Within DFT (r2SCAN), an O atom (bonded to 1 Ga and 2 Zn; to 1 In, 1 Ga and 2 Zn without the defect; 3.33 Å from the defect) at interstitial H (charge -1; as H on metal; nearest metals In at 1.7 Å, Zn at 2.7 Å, In at 2.7 Å, Zn at 3.9 Å and Ga at 3.9 Å) in low-density a-InGaZnO4 (ρ = 5.53 g/cm³) (remark: such values missed their lab check; a learned potential made the glass; usually not the lowest form at this charge; includes a lasting rearrangement of the glass) is found to have a quadrupole coupling C_Q of ¹⁷O of 2.91 MHz and a field-gradient asymmetry η of 0.87.

Within transition-state theory on PBE0-D3(BJ), the gas-phase reaction Zr(NHEt)(NMe2)3 → Zr(NH2)(NMe2)3 + C2H4 (remark: not checked against measurements) is found to have a log10 of the high-pressure rate constant in s⁻¹ (200 °C) of -16.1, a log10 of the high-pressure rate constant in s⁻¹ (300 °C) of -11.0 and a log10 of the high-pressure rate constant in s⁻¹ (400 °C) of -7.3.

Within PBEsol on r2SCAN geometries, amorphous Al2O3 with one added Rh atom (charge -1, Fermi level at mid-gap, mean over cells' lowest sites) (remark: not checked against measurements; a learned potential made the glass) is found to have a solution energy (against bulk Rh) of 3.91 eV and a solution energy (against a free Rh atom) of -2.77 eV.

The point defect Ge_Hf in hafnium orthosilicate [I41/amd] (charge -2, atom: Ge with 8 O at 2.23 to 2.46 Å, part of the defect) was studied in HSE06 ΔSCF on r2SCAN geometries (remark: such values missed their lab check), where its core-level Ge 2p binding-energy shift (relative to Ge on Hf's site at charge 0) equals -3.33 eV.